First-principles data

formula, case, method, remark, activation energy from the adsorbed state [eV], saddle-point energy relative to the isolated reactants [eV]
"methylated amorphous SiO2 (a model of SiOCH), with 2.8 Si-CH3 and 1.4 OH per nm²", "reaction OH* + nPrCOOH → C4H7O2* + H2O (nPrCOOH = butanoic acid), 1.45 nm² cell", ωB97M-V//r²SCAN+rVV10, r2SCAN+rVV10 missed its lab check on barriers; one patch of a glass that a learned potential made; the slab may have a lower form, 0.90, -0.07